Cr2VF6 [P21/c] by a test of r²SCAN's magnetic order (no splitting calculated) => mean altermagnetic splitting in HSE06 0.000 eV
FeO(OH) (iron(III) oxyhydroxide) [Fdd2] by a study of an altermagnet's splitting in HSE06 (with r²SCAN+U's k-mesh correction) => mean altermagnetic splitting in HSE06 0.096 eV